SrZn2O7Te2 [#5] / r2SCAN meta-GGA / crystallographic density Dx: 4.78 g/cm^3 / cohesive energy per atom: 4.06 eV/atom
AlAu6Si [#4] / r2SCAN meta-GGA / crystallographic density Dx: 14.28 g/cm^3 / energy relative to competing phases: 55 meV per atom / cohesive energy per atom: 3.68 eV/atom / electronic density of states at the Fermi level N(EF): 0.23 per eV per atom
Mo4NiMg3N8 [#194] / r2SCAN meta-GGA / crystallographic density Dx: 6.79 g/cm^3 / energy relative to competing phases: 10 meV per atom / cohesive energy per atom: 5.29 eV/atom
Sc3O4 [P-3] / r2SCAN meta-GGA / crystallographic density Dx: 3.83 g/cm^3 / energy relative to competing phases: 72 meV per atom / cohesive energy per atom: 6.95 eV/atom / electronic density of states at the Fermi level N(EF): 0.06 per eV per atom
Ba5C2F2 [Cm] / r2SCAN meta-GGA / crystallographic density Dx: 3.96 g/cm^3 / cohesive energy per atom: 4.40 eV/atom / electronic density of states at the Fermi level N(EF): 0.44 per eV per atom
AlMn4Ti5 [#123] / DFT (PBEsol) / crystallographic density Dx: 6.04 g/cm^3 / energy relative to competing phases: 4 meV per atom / electronic density of states at the Fermi level N(EF): 0.78 per eV per atom
InC2 [#12] / r2SCAN+rVV10 / crystallographic density Dx: 5.10 g/cm^3 / energy relative to competing phases: 26 meV per atom / cohesive energy per atom: 6.00 eV/atom / electronic density of states at the Fermi level N(EF): 0.17 per eV per atom
SnZr2MgO6 [#7] / r2SCAN+rVV10 / crystallographic density Dx: 5.36 g/cm^3 / energy relative to competing phases: 72 meV per atom / cohesive energy per atom: 6.54 eV/atom
Ti4N [Cmce] / r2SCAN meta-GGA / crystallographic density Dx: 4.66 g/cm^3 / cohesive energy per atom: 5.56 eV/atom / electronic density of states at the Fermi level N(EF): 0.517 per eV per atom
SiO2 [#62] / r2SCAN meta-GGA / crystallographic density Dx: 2.88 g/cm^3 / energy relative to competing phases: 183 meV per atom / cohesive energy per atom: 6.29 eV/atom [experiment: SiO2 (hexagonal quartz-like): density = 2.65 g/cm³; SiO2 (phase not stated): cohesive energy = 433 kcal/mol]
CuHfF2 [I4/mmm] / r2SCAN meta-GGA / crystallographic density Dx: 7.51 g/cm^3 / energy relative to competing phases: 339 meV per atom / cohesive energy per atom: 5.28 eV/atom / electronic density of states at the Fermi level N(EF): 0.42 per eV per atom
LiAlB4C4 [P63mc] / r2SCAN meta-GGA / crystallographic density Dx: 2.25 g/cm^3 / energy relative to competing phases: 48 meV per atom / cohesive energy per atom: 6.22 eV/atom
CoLa2Sb3 [#129] / r2SCAN+rVV10 / crystallographic density Dx: 7.04 g/cm^3 / energy relative to competing phases: 80 meV per atom / cohesive energy per atom: 4.61 eV/atom / electronic density of states at the Fermi level N(EF): 0.38 per eV per atom
YInHfTe5 [P31m] / r2SCAN+rVV10 / crystallographic density Dx: 6.31 g/cm^3 / energy relative to competing phases: 56 meV per atom / cohesive energy per atom: 4.24 eV/atom
TeSe [#1] / r2SCAN+rVV10 / crystallographic density Dx: 5.69 g/cm^3 / energy relative to competing phases: 2 meV per atom / cohesive energy per atom: 2.62 eV/atom
CdAg2 [#63], no spin / r2SCAN+rVV10 / crystallographic density Dx: 10.22 g/cm^3 / cohesive energy per atom: 2.62 eV/atom / electronic density of states at the Fermi level N(EF): 0.259 per eV per atom
NiTeSe5 [#1] / r2SCAN+rVV10 / crystallographic density Dx: 5.30 g/cm^3 / energy relative to competing phases: 35 meV per atom / cohesive energy per atom: 3.11 eV/atom
AlMgSr2N3 [#19] / r2SCAN meta-GGA / crystallographic density Dx: 4.32 g/cm^3 / energy relative to competing phases: 204 meV per atom / cohesive energy per atom: 4.21 eV/atom
NbMnS2 [#160] / r2SCAN meta-GGA / crystallographic density Dx: 5.17 g/cm^3 / energy relative to competing phases: 133 meV per atom / cohesive energy per atom: 4.90 eV/atom / electronic density of states at the Fermi level N(EF): 0.11 per eV per atom
SnMnBi2S6 [#12] / r2SCAN+rVV10 / crystallographic density Dx: 5.93 g/cm^3 / energy relative to competing phases: 17 meV per atom / cohesive energy per atom: 3.64 eV/atom
MgVO3 [Cmcm] / r2SCAN+U / crystallographic density Dx: 2.95 g/cm^3 / energy relative to competing phases: -1 meV per atom
Co3Nb5 [#229] / r2SCAN meta-GGA / crystallographic density Dx: 8.62 g/cm^3 / energy relative to competing phases: 44 meV per atom / cohesive energy per atom: 5.85 eV/atom / electronic density of states at the Fermi level N(EF): 0.60 per eV per atom
VIr2O6 [#136] / r2SCAN meta-GGA / crystallographic density Dx: 9.46 g/cm^3 / energy relative to competing phases: 16 meV per atom / cohesive energy per atom: 5.50 eV/atom
InNb2O6 [C2/m] / r2SCAN meta-GGA / crystallographic density Dx: 5.41 g/cm^3 / energy relative to competing phases: 109 meV per atom / cohesive energy per atom: 6.10 eV/atom / electronic density of states at the Fermi level N(EF): 0.35 per eV per atom